Calculated properties

HSE06 gives the Al–Al complex (AlHf–AlHf) in hafnium oxide (HfO2) (Pca2_1) (charge -1, spin 1/2, about C1 symmetry, nucleus: Hf with 7 O at 2.03 to 2.30 Å, 2.2 Å from the atom with the most spin) (remark: this charge is never the stable one; the electron may be partly the host's own; the isotropic part lacks core polarization) a ¹⁷⁷Hf principal hyperfine coupling constant (smallest in magnitude) of -10.8 MHz, a principal component of A(¹⁷⁷Hf) with the second-largest magnitude of -11.3 MHz and a principal component of A(¹⁷⁷Hf) with the largest absolute value of -12.2 MHz.
r2SCAN+rVV10//rev-vdW-DF2 predicts that dissociation of adsorbed WF6 into WF5* and F* on Si-terminated WSi2(112) (tetragonal phase) bearing 4.8 CH3 per nm² (1.24 nm² of surface per periodic cell) (remark: the same calculation in rev-vdW-DF2 missed its lab check on clean surfaces' barriers; the layer rearranges into a higher form than its reference, and a lower one may exist; DFT didn't follow the whole path) has an activation barrier relative to the adsorbed reactant of 1.90 eV and a transition-state energy relative to the gas-phase reactant of 1.37 eV.
r2SCAN on r2SCAN+rVV10 geometries gives a Zn atom (in C2H5Zn; bonded to C, and to 5 Cu of the surface) of the adsorbed product of the step ZnEt2 → ZnEt* + Et* on adsorbate-free Cu(110) (surface coverage 0.93 nm⁻²) (remark: the product may have lower forms) a net Bader charge of the zinc atom in the ground state of 0.42 e, a final-state partial charge on Zn from Bader analysis, including the charge of the core hole of 0.70 e and a gain in QTAIM electron population of the adsorbate due to the core hole (exaggerates the charge transfer) of 0.78.
r2SCAN predicts that the vacancy–Li complex (VZn–LiZn) in cubic zinc selenide (net charge -1 e) (remark: such values missed their lab check, which had only other elements) has a defect-induced change in the 3d binding energy of one selenium atom 1.7 Å from the center of the defect (initial-state model, relative to the perfect crystal) of 0.37 eV, an initial-state contribution to the Se 3d XPS binding-energy shift from the pristine crystal, averaged over 2 atoms 3.0 Å from the defect centre of -1.11 eV, an initial-state contribution to the Se 3d XPS binding-energy shift from the pristine crystal, averaged over 2 atoms 3.2 Å from the defect centre of -0.89 eV, an initial-state contribution to the Zn 2p XPS binding-energy shift from the pristine crystal, averaged over 2 atoms 3.4 Å from the defect centre of -0.68 eV, a defect-induced change in the 3d binding energy of one selenium atom 3.5 Å from the center of the defect (initial-state model, relative to the perfect crystal) of 0.42 eV and a defect-induced change in the 3d binding energy of one selenium atom 4.2 Å from the center of the defect (initial-state model, relative to the perfect crystal) of -0.68 eV.
HSE06 ΔSCF predicts that a Zr atom (bonded to 7 O at 1.96 to 2.46 Å; 2.7 Å from the defect's centre; 0.9 Å into the amorphous ZrO2 from the interface) at an O vacancy (charge +2; 2.8 Å into the amorphous ZrO2 from the interface) in a stack of amorphous SiO2 with an amorphous ZrO2 overlayer (remark: atoms' shifts narrowly missed their lab check; one small model of the interface; includes a wider rearrangement of the stack; atoms move off their sites) has a Zr 3d binding energy shift with respect to the same atom without the defect of 0.85 eV.
PBEsol gives Re5 cluster adsorbed on clean MgO(100) (most stable configuration found, no reaction with the surface) (remark: the same calculation in r2SCAN+rVV10 missed its lab check) a −E_form per atom of the adsorbed cluster, relative to isolated adatoms (positive = stable) of 3.88 eV, an energy to remove one atom from the cluster as an isolated adatom of 5.06 eV, a per-atom energy with the bulk metal as zero of 3.67 eV, an average energy per atom needed to remove all atoms of the cluster from the surface to vacuum as free atoms of 5.12 eV and a binding energy relative to separate adsorbed clusters of 3 and 2 atoms (positive if bound) of 6.39 eV.
rev-vdW-DF2//r2SCAN+rVV10 gives the ligand transfer F* + AlCl(CH3)2 → CH3* + AlFCl(CH3), which hands CH3 to a top Sc atom (originally bonded to 5 F; already with 2 CH3 in place of as many F) on fivefold-coordinated site on ScF3(100) (simulation cell with a 1.62 nm² cross-section parallel to the surface) (remark: r2SCAN+rVV10 missed its lab check on barriers; a lower path may exist; other bonds change too; the product has a lower form) an overall activation barrier including product desorption (maximum energy increase from any state to a subsequent one) of 3.49 eV.
HSE06 predicts that the vacancy–Mg complex (VSi–MgSi) in 4H-silicon carbide (P6_3mc) (on two quasi-cubic Si lattice sites, total spin moment 0 μB in the 0 charge state and 1 μB in the -1 charge state, a metastable rather than ground state in the -1 charge state) (remark: the same atoms are lower as another defect; the spin is unsure; may be a broken-symmetry spin state; such values missed their lab check) has an E_rel (q = 0, from the q = -1 geometry) of 0.41 eV, a Huang–Rhys factor for lattice relaxation after the charge-state change -1 → 0, evaluated in charge state 0 of 6.2, an effective phonon frequency ħΩ for charge state 0 in the 0/-1 configuration coordinate diagram of 58 meV, an E_rel (q = -1, from the q = 0 geometry) of 0.36 eV, a Huang–Rhys factor for lattice relaxation after the charge-state change 0 → -1, evaluated in charge state -1 of 5.5 and an effective phonon frequency ħΩ for charge state -1 in the 0/-1 configuration coordinate diagram of 56 meV.